First-principles data

r2SCAN meta-GGA run on ZnCo₅La₁₂ (Immm) finished: first-neighbor distance r(La–Co) = 2.53 Å, first-neighbor distance r(La–Zn) = 3.44 Å
r2SCAN+rVV10 run on Bi3S4 (C2/m) finished: formation enthalpy = -0.29 eV per atom
r2SCAN+U run on elpasolite-type FeLiK₂F₆ finished: first-neighbor distance r(Fe–F) = 1.94 Å, first-neighbor distance r(Li–F) = 2.05 Å, first-neighbor distance r(K–F) = 2.82 Å
r2SCAN shifted to the HSE06 gap run on Rb2LiYbF6 (Fm-3m) finished: n∞ = 1.41, electronic contribution to the dielectric constant = 1.99, n at 589 nm = 1.41, Abbe no. = 170, direct-transition absorption onset at α = 1 × 10⁴ cm⁻¹ = 6.69 eV, computed absorption onset energy minus bandgap = 0.04 eV